First-principles data

4H-SiC(0001) with a monolayer of OH (one on each top Si site), C atom (in C5H9N2, which has no bond to the surface; bonded to H, C and N; one of 2 alike) of reacted 1,3-dimethylimidazol-2-ylidene (turned into C5H9N2 (with H from the slab, with no bond to the surface)), surface coverage 1.02 nm⁻² by r²SCAN on r²SCAN+rVV10 geometries (remark: an idealized termination; other products may be lower) → net Bader charge of the carbon atom in the ground state 0.42 e, C Bader charge (core-hole state, incl. hole charge) -0.77 e, gain in QTAIM electron population of the adsorbate due to the core hole (exaggerates the charge transfer) 0.10
non-crystalline InGaZnO4 carrying 6.9 OH per nm² of surface, C atom (bonded to H, N and C; one of 2 alike) of intact adsorbed pyridine, surface coverage 0.86 nm⁻² by r²SCAN on r²SCAN+rVV10 geometries (remark: one small patch, and a learned potential made the glass; the surface is metastable, as it has a lower form; a bond of the surface opens) → net Bader charge of the carbon atom in the ground state 0.53 e, C Bader charge (core-hole state, incl. hole charge) -0.74 e, gain in QTAIM electron population of the adsorbate due to the core hole (exaggerates the charge transfer) 0.15
TiAl3 (I4/mmm), C trapped at a vacancy of Al, the lowest of the inequivalent Al sites, C next to 2 Ti and 3 Al by DFT-r2SCAN → q_Bader(C) -2.55 e, QTAIM atomic basin volume of C 17.8 Å3
Ru(0001), with a quarter layer of O in hcp hollows (2×2), C atom (bonded to 3 H and N; C-N 1.40 Å; one of 3 alike) of intact adsorbed Al(NMe2)3, coverage 0.99 per nm² by r²SCAN on r²SCAN+rVV10 geometries → net Bader charge of the carbon atom in the ground state 0.44 e, C Bader charge (core-hole state, incl. hole charge) -0.71 e, gain in QTAIM electron population of the adsorbate due to the core hole (exaggerates the charge transfer) 0.58
(001)-oriented monoclinic HfO2 after surface hydroxylation (7.6 × 10¹⁴ OH/cm² in bridging sites), C atom (in C6H16HfN2; bonded to 3 H and C; one of 2 alike) of the adsorbed product of the step O-H* + O-Hf(NEtMe)3* → (O)2Hf(NEtMe)2* + HNEtMe (earlier: Hf(NEtMe)4 binds at O-H and loses NEtMe as HNEtMe), surface coverage 0.95 nm⁻² by r²SCAN on r²SCAN+rVV10 geometries (remark: the product may have lower forms) → net Bader charge of the carbon atom in the ground state -0.02 e, C Bader charge (core-hole state, incl. hole charge) -1.07 e, gain in QTAIM electron population of the adsorbate due to the core hole (exaggerates the charge transfer) 0.13, range of initial-state C 1s core-level shifts among like atoms (max − min) 0.33 eV
clean Ir(111) surface, C atom (bonded to H and 2 C, and to 2 Ir of the surface; C-C 1.47 to 1.51 Å, C-surface Ir 2.21 to 2.54 Å) of intact adsorbed CoCp2, surface coverage 0.98 nm⁻² by r²SCAN on r²SCAN+rVV10 geometries (remark: partly dissociated, with a bond stretched by over 18%) → net Bader charge of the carbon atom in the ground state -0.14 e, C Bader charge (core-hole state, incl. hole charge) -1.09 e, gain in QTAIM electron population of the adsorbate due to the core hole (exaggerates the charge transfer) 0.92
clean Rh(111) surface, C atom (in C8H10O2Ru; bonded to 2 H, C and Ru; one of 2 alike) of the adsorbed product of the step Ru(dmbd)(CO)3 → Ru(dmbd)(CO)2* + CO* (dmbd = 2,3-dimethylbutadiene), surface coverage 1.01 nm⁻² by r²SCAN on r²SCAN+rVV10 geometries (remark: the product may have lower forms; a charge-transfer final state, so the main line may lie higher) → C Bader charge (core-hole state, incl. hole charge) -1.18 e, gain in QTAIM electron population of the adsorbate due to the core hole (exaggerates the charge transfer) 0.88
clean W(110) surface, C atom (in C10H10Hf; bonded to H, 2 C and Hf, and to W of the surface) of reacted HfCp2Me2 (split into C10H10Hf (on W) and 2 × CH3 (on W)), surface coverage 0.88 nm⁻² by r²SCAN on r²SCAN+rVV10 geometries (remark: other products may be lower) → net Bader charge of the carbon atom in the ground state -0.28 e, C Bader charge (core-hole state, incl. hole charge) -1.30 e, gain in QTAIM electron population of the adsorbate due to the core hole (exaggerates the charge transfer) 0.81
added carbon atom in amorphous TaN, in one cell, at the highest saddle of the easiest endless path, with nearby atoms N 1.87, Ta 2.04, Ta 2.05, Ta 2.20 Å away by DFT-r2SCAN (remark: a learned potential made the glass) → Bader atomic charge q(C) -1.12 e, approximate partial volume of C 7.2 Å3, max. host atom displacement (N moves most) 1.04 angstrom
bare Co(0001), C atom (in C5MoO5; bonded to O and Mo, and to Co of the surface) of reacted Mo(CO)6 (split into C5MoO5 (on Co) and CO (on Co)), coverage 1.19 per nm² by r²SCAN on r²SCAN+rVV10 geometries (remark: other products may be lower) → net Bader charge of the carbon atom in the ground state 0.54 e, C Bader charge (core-hole state, incl. hole charge) -0.13 e, gain in QTAIM electron population of the adsorbate due to the core hole (exaggerates the charge transfer) 0.96
non-crystalline SiO2 carrying 4.1 Si-CH3 terminations per nm² of surface, C atom (in a molecule with no bond to the surface; bonded to 2 H, C and Si) of intact adsorbed (3-aminopropyl)triethoxysilane, surface coverage 0.69 nm⁻² by r²SCAN on r²SCAN+rVV10 geometries (remark: one small patch, and a learned potential made the glass) → net Bader charge of the carbon atom in the ground state -0.73 e, C Bader charge (core-hole state, incl. hole charge) -1.39 e, gain in QTAIM electron population of the adsorbate due to the core hole (exaggerates the charge transfer) 0.06
bare β-Si3N4(0001), C atom (in C4H11NSi; bonded to 3 H and N; C-N 1.50 Å) of reacted SiMe3(NMe2) (split into C4H11NSi (on N and Si), H (on N) and CH3 (on Si)), coverage 0.67 per nm² by r²SCAN on r²SCAN+rVV10 geometries (remark: the surface is metastable, as it has a lower form; other products may be lower) → net Bader charge of the carbon atom in the ground state 0.27 e, C Bader charge (core-hole state, incl. hole charge) -0.81 e, gain in QTAIM electron population of the adsorbate due to the core hole (exaggerates the charge transfer) 0.18
AlN(0001) with 3/4 ML of F (1 ML = one per top-layer Al atom), C atom (in C2H6Al; bonded to 3 H and Al, and to Al of the surface) of reacted AlMe2Cl (split into C2H6Al (on Al and F) and Cl (on Al)), surface coverage 1.00 nm⁻² by r²SCAN on r²SCAN+rVV10 geometries (remark: the slab has an unscreened polarization field; other products may be lower) → net Bader charge of the carbon atom in the ground state -1.18 e, C Bader charge (core-hole state, incl. hole charge) -1.63 e, gain in QTAIM electron population of the adsorbate due to the core hole (exaggerates the charge transfer) 0.18
TiN(111), with a full layer of O in the places of the next N, and H on one O in three, C atom (in C2H8N, which has no bond to the surface; bonded to 3 H and N; one of 2 alike) of reacted HNMe2 (turned into C2H8N (with H from the slab, with no bond to the surface)), coverage 1.08 per nm² by r²SCAN on r²SCAN+rVV10 geometries (remark: an idealized termination; other products may be lower) → net Bader charge of the carbon atom in the ground state 0.34 e
GaAs (F-43m, No. 216), Ga-site C at the (111) ESF, q = +1 by r²SCAN (VASP) → Bader charge on C at the site closest to the fault plane -0.8 e, minimum C–As separation for the site nearest the fault plane 2.114 angstrom, off-site shift Δr(C) at the site closest to the fault 0.00 angstrom, net atomic charge of C from Bader analysis, far from the fault -0.8 e, smallest carbon–arsenic separation well away from the fault 2.117 angstrom, distance of the C atom from its ideal site in the bulk-like region far from the fault 0.00 angstrom
(-111)-oriented monoclinic ZrO2 after surface hydroxylation (4.5 × 10¹⁴ OH/cm² in bridging sites), C atom (in C7H12NOZr; bonded to 3 H and N; one of 2 alike) of the adsorbed product of the step O-Zr(C5H5)(NMe2)2* + H2O → O-Zr(C5H5)(NMe2)(OH)* + HNMe2 (earlier: ZrCp(NMe2)3 binds at O-H and loses NMe2 as HNMe2), surface coverage 0.75 nm⁻² by r²SCAN on r²SCAN+rVV10 geometries (remark: the product may have lower forms) → net Bader charge of the carbon atom in the ground state 0.25 e, C Bader charge (core-hole state, incl. hole charge) -0.81 e, gain in QTAIM electron population of the adsorbate due to the core hole (exaggerates the charge transfer) 0.17
clean Cu(111) surface, C atom (bonded to 3 H and I) of intact adsorbed CH3I, surface coverage 1.14 nm⁻² by r²SCAN on r²SCAN+rVV10 geometries → net Bader charge of the carbon atom in the ground state -0.23 e, C Bader charge (core-hole state, incl. hole charge) -1.17 e, gain in QTAIM electron population of the adsorbate due to the core hole (exaggerates the charge transfer) 0.93
gaseous 1,3-cyclohexadiene (chd), C atom (bonded to H and 2 C; C-C 1.34 to 1.50 Å; one of 2 alike), isolated molecular species by r²SCAN on r²SCAN+rVV10 geometries → net Bader charge of the carbon atom in the ground state -0.26 e, C Bader charge (core-hole state, incl. hole charge) -1.20 e
clean Mo(110) surface, C atom (in C2H2; bonded to H and C, and to 3 Mo of the surface; one of 2 alike) of reacted C2H4 (split into C2H2 (on Mo) and 2 × H (on Mo)), surface coverage 0.89 nm⁻² by r²SCAN on r²SCAN+rVV10 geometries (remark: other products may be lower) → net Bader charge of the carbon atom in the ground state -0.71 e, C Bader charge (core-hole state, incl. hole charge) -1.34 e, gain in QTAIM electron population of the adsorbate due to the core hole (exaggerates the charge transfer) 0.90
gaseous triisobutylaluminium (Al(iBu)3), C atom (bonded to 2 H, C and Al; one of 3 alike), isolated molecule by r²SCAN on r²SCAN+rVV10 geometries → net Bader charge of the carbon atom in the ground state -0.64 e, C Bader charge (core-hole state, incl. hole charge) -1.33 e, range of initial-state C 1s core-level shifts among like atoms (max − min) 0.05 eV
hydroxylated wurtzite ZnO(0001), with 5.6 bridging OH per nm², C atom (in C2F3O2; bonded to 3 F and C) of the adsorbed product of the step OH* + CF3COOH → O2CCF3* + H2O, coverage 0.92 per nm² by r²SCAN on r²SCAN+rVV10 geometries (remark: the slab has an unscreened polarization field; the product may have lower forms) → net Bader charge of the carbon atom in the ground state 1.85 e
gaseous triisopropoxoaluminium (Al(OiPr)3), C atom (bonded to H, O and 2 C; one of 3 alike), isolated molecular species by r²SCAN on r²SCAN+rVV10 geometries → net Bader charge of the carbon atom in the ground state 0.60 e, C Bader charge (core-hole state, incl. hole charge) -0.53 e
uncovered (111) face of CoSi2 with a terminal silicon–cobalt–silicon trilayer, C atom (bonded to 3 H and C; one of 3 alike) of intact adsorbed tBuNH2, surface coverage 0.91 nm⁻² by r²SCAN on r²SCAN+rVV10 geometries → net Bader charge of the carbon atom in the ground state -0.01 e, range of initial-state C 1s core-level shifts among like atoms (max − min) 0.38 eV
2H-WS2, pair made of a substitutional C impurity at the S site and the W vacancy, 2H polytype, at the measured lattice, charge -2, atom: C with 2 S at 1.79 Å and 2 W at 2.13 to 2.25 Å, part of the defect by DFT-r2SCAN → net Bader charge on C in the ground state -0.66 e